Computed values

the gas-phase reaction Ru(CO)4(PEt3) → Ru(CO)4 + PEt3 was studied in a collision-limit estimate on r²SCAN-D4//PBE0-D3(BJ) (remark: not checked against measurements), where its upper bound on log10(k∞/s⁻¹) at 200 °C equals -3.0, its upper bound on log10(k∞/s⁻¹) at 300 °C equals 1.0 and its upper bound on log10(k∞/s⁻¹) at 400 °C equals 3.8.

Within a collision-limit estimate on PBE0-D3(BJ), the gas-phase reaction Hf(OH)(OMe)3 → Hf(OMe)3 + OH (remark: not checked against measurements) is found to have an upper bound on log10(k∞/s⁻¹) at 200 °C of -38.9, an upper bound on log10(k∞/s⁻¹) at 300 °C of -28.8 and an upper bound on log10(k∞/s⁻¹) at 400 °C of -21.8.

Within a collision-limit estimate on CCSD(T)//PBE0-D3(BJ), the gas-phase reaction Ge(EtCp)2 → Ge(EtCp) + EtCp (remark: not checked against measurements) is found to have an upper bound on log10(k∞/s⁻¹) at 200 °C of -9.0, an upper bound on log10(k∞/s⁻¹) at 300 °C of -3.8 and an upper bound on log10(k∞/s⁻¹) at 400 °C of -0.1.

Within a collision-limit estimate on ωB97M(2)//PBE0-D3(BJ), the gas-phase reaction ScCp2(NEt2) → ScCp2 + NEt2 (remark: not checked against measurements) is found to have an upper bound on log10(k∞/s⁻¹) at 200 °C of -14.6, an upper bound on log10(k∞/s⁻¹) at 300 °C of -8.4 and an upper bound on log10(k∞/s⁻¹) at 400 °C of -4.1.

the gas-phase reaction SnCl2(OH2) → SnCl2 + H2O was studied in a collision-limit estimate on r²SCAN-D4//PBE0-D3(BJ) (remark: not checked against measurements), where its upper bound on log10(k∞/s⁻¹) at 200 °C equals 9.4, its upper bound on log10(k∞/s⁻¹) at 300 °C equals 10.7 and its upper bound on log10(k∞/s⁻¹) at 400 °C equals 11.6.

the gas-phase reaction AlMe2(OtBu) → AlMe2 + OtBu was studied in a collision-limit estimate on ωB97M-V//PBE0-D3(BJ) (remark: not checked against measurements), where its upper bound on log10(k∞/s⁻¹) at 200 °C equals -36.1, its upper bound on log10(k∞/s⁻¹) at 300 °C equals -26.4 and its upper bound on log10(k∞/s⁻¹) at 400 °C equals -19.6.

Within a collision-limit estimate on ωB97M(2)//PBE0-D3(BJ), the gas-phase reaction Si(nBu)F3 → SiF3 + nBu (remark: not checked against measurements) is found to have an upper bound on log10(k∞/s⁻¹) at 200 °C of -25.8, an upper bound on log10(k∞/s⁻¹) at 300 °C of -17.7 and an upper bound on log10(k∞/s⁻¹) at 400 °C of -12.1.

the gas-phase reaction Co(CO)3 → Co(CO)2 + CO was studied in a collision-limit estimate on ωB97M(2)//PBE0-D3(BJ) (remark: not checked against measurements), where its upper bound on log10(k∞/s⁻¹) at 200 °C equals 0.9, its upper bound on log10(k∞/s⁻¹) at 300 °C equals 3.7 and its upper bound on log10(k∞/s⁻¹) at 400 °C equals 5.7.

the gas-phase reaction Ga(iPrCp)3 → Ga(iPrCp)2 + iPrCp was studied in a collision-limit estimate on r²SCAN-D4//PBE0-D3(BJ) (remark: not checked against measurements; a species has a lower, rearranged form), where its upper bound on log10(k∞/s⁻¹) at 200 °C equals -3.9, its upper bound on log10(k∞/s⁻¹) at 300 °C equals 0.8 and its upper bound on log10(k∞/s⁻¹) at 400 °C equals 4.0.

the gas-phase reaction PMe2(NMe2) → PMe2 + NMe2 was studied in a collision-limit estimate on ωB97M-V//PBE0-D3(BJ) (remark: not checked against measurements), where its upper bound on log10(k∞/s⁻¹) at 200 °C equals -12.9, its upper bound on log10(k∞/s⁻¹) at 300 °C equals -7.3 and its upper bound on log10(k∞/s⁻¹) at 400 °C equals -3.4.

Within a collision-limit estimate on ωB97M(2)//PBE0-D3(BJ), the gas-phase reaction [InMe2(SMe)]2 → 2 InMe2(SMe) (remark: not checked against measurements) is found to have an upper bound on log10(k∞/s⁻¹) at 200 °C of 2.6, an upper bound on log10(k∞/s⁻¹) at 300 °C of 5.6 and an upper bound on log10(k∞/s⁻¹) at 400 °C of 7.6.

the gas-phase reaction AlMe2Cl(NMe3) → AlMe2Cl + NMe3 was studied in a collision-limit estimate on ωB97M-V//PBE0-D3(BJ) (remark: not checked against measurements), where its upper bound on log10(k∞/s⁻¹) at 200 °C equals 4.2, its upper bound on log10(k∞/s⁻¹) at 300 °C equals 6.7 and its upper bound on log10(k∞/s⁻¹) at 400 °C equals 8.4.

Within a collision-limit estimate on ωB97M(2)//PBE0-D3(BJ), the gas-phase reaction Y(SMe)3 → Y(SMe)2 + SMe (remark: not checked against measurements) is found to have an upper bound on log10(k∞/s⁻¹) at 200 °C of -21.3, an upper bound on log10(k∞/s⁻¹) at 300 °C of -14.2 and an upper bound on log10(k∞/s⁻¹) at 400 °C of -9.2.

the gas-phase reaction Ir(thd)3 → Ir(thd)2 + thd (thd: 2,2,6,6-tetramethyl-3,5-heptanedionato) was studied in a collision-limit estimate on PBE0-D3(BJ) (remark: not checked against measurements), where its upper bound on log10(k∞/s⁻¹) at 200 °C equals -13.4, its upper bound on log10(k∞/s⁻¹) at 300 °C equals -7.0 and its upper bound on log10(k∞/s⁻¹) at 400 °C equals -2.5.

Within a collision-limit estimate on ωB97M(2)//PBE0-D3(BJ), the gas-phase reaction SiH3(CH2tBu) → SiH3 + CH2tBu (remark: not checked against measurements) is found to have an upper bound on log10(k∞/s⁻¹) at 200 °C of -20.5, an upper bound on log10(k∞/s⁻¹) at 300 °C of -13.5 and an upper bound on log10(k∞/s⁻¹) at 400 °C of -8.6.

the gas-phase reaction GaMe(OMe)2 → GaMe(OMe) + OMe was studied in a collision-limit estimate on r²SCAN-D4//PBE0-D3(BJ) (remark: not checked against measurements), where its upper bound on log10(k∞/s⁻¹) at 200 °C equals -19.7, its upper bound on log10(k∞/s⁻¹) at 300 °C equals -12.9 and its upper bound on log10(k∞/s⁻¹) at 400 °C equals -8.2.